Q: What does rev-vdW-DF2 give for A15 SnV3 ((111) in-plane biaxial strain of -0.5%) (remark: doubtful: the average over energy may be far from the value at the Fermi level itself, and can even change the other way)?
A: The density of states within about 0.2 eV of the Fermi level is 1.636 states/eV per atom.

Task: estimate the hybrid DFT (HSE06) result for monoclinic LaC2 (C2/m) (in the unit cell of YC2).
Answer: density of states within about 0.2 eV of the Fermi level 0.098 states/eV per atom

Q: What does OFR2 give for rhombohedral PbSiC2 (R3m)?
A: The density of states within about 0.2 eV of the Fermi level is 0.247 states/eV per atom.

Task: estimate the HISS result for orthorhombic MoV4Hf (Cmmm).
Answer: density of states within about 0.2 eV of the Fermi level 0.733 states/eV per atom

Task: estimate the DFT-PBEsol result for monoclinic Mn6PdFe2 (C2/m) (remark: not the ground state; doubtful).
Answer: density of states within about 0.2 eV of the Fermi level 1.208 states/eV per atom, spin polarisation near the Fermi level 1.90 % and largest spin moment on one atom 1.973 μB

Task: estimate the optB88-vdW result for tetragonal NiPtSi (P4/nmm).
Answer: density of states within about 0.2 eV of the Fermi level 0.116 states/eV per atom

Q: What does DFT (r2SCAN) give for tetragonal AlCuHf4 (P4/mmm) (in the unit cell of Ti4CuAl)?
A: The density of states within about 0.2 eV of the Fermi level is 0.674 states/eV per atom.

Q: What does WC give for monoclinic BiMnCa2O6 (C2/m) (-2.4% uniaxial strain parallel to [010])?
A: The density of states within about 0.2 eV of the Fermi level is 0.274 states/eV per atom, the spin polarisation near the Fermi level is 26.63 % and the largest spin moment on one atom is 2.617 μB.

Q: What does r2SCAN+rVV10 give for orthorhombic Al6AgPtRu2 (Amm2)?
A: The density of states within about 0.2 eV of the Fermi level is 0.130 states/eV per atom.

Q: What does DFT (r2SCAN) give for monoclinic ordered Zr0.5Ti0.5PdSi2 (Pm)?
A: The density of states within about 0.2 eV of the Fermi level is 0.382 states/eV per atom.

Q: What does DFT (r2SCAN) give for Lu6PdIn2 (P-62m)?
A: The density of states within about 0.2 eV of the Fermi level is 1.073 states/eV per atom.

Task: estimate the LAK result for Ti4Ga2GeC (P-3m1).
Answer: density of states within about 0.2 eV of the Fermi level 0.606 states/eV per atom